First-principles data

crystal & space group & system & method & mean screening shift of C 1s [eV] \\
\hline
LiBe3AlC2H2 & P63mc, no. 186 & element: C & DFT-r2SCAN & -0.10 \\